{"compound": "NiVReO6", "space_group": "P42nm", "system": "share: 15", "method": "HSE06 with 15% exact exchange", "band gap by HSE06 with 15% exact exchange [eV]": 0.44}
{"compound": "Pd₃TeSe₅", "space_group": "P2₁, No. 4", "system": "share: 15", "method": "HSE06 with 15% exact exchange", "band gap by HSE06 with 15% exact exchange [eV]": 0.64}
{"compound": "BaCaPb", "space_group": "Pnma, No. 62", "system": "share: 15", "method": "HSE06 with 15% exact exchange", "band gap by HSE06 with 15% exact exchange [eV]": 0.45}